DFT results

Formula; Method; Remark; Result
tantalum hafnium titanium zirconium oxide glass (Hf/(Ta+Hf+Ti+Zr) = 0.31, Ti/(Ta+Hf+Ti+Zr) = 0.21, Zr/(Ta+Hf+Ti+Zr) = 0.09); r2SCAN+rVV10; a learned potential made the glass; "density 7.295 g/cm³; Young's modulus 112.800 GPa; mean coordination of the cations 5.909; mean bond length 2.021 Å; formation energy -3.337 eV/atom"
tin gallium oxide glass (Ga/(Sn+Ga) = 0.35); r2SCAN+rVV10; a learned potential made the glass; density 6.27 g/cm³
IGZO glass (Ga:In:Zn = 45:45:10); r2SCAN+rVV10; a learned potential made the glass; density 6.20 g/cm³
Ge2As3Se5 glass; r2SCAN+rVV10; a learned potential made the glass; density 4.45 g/cm³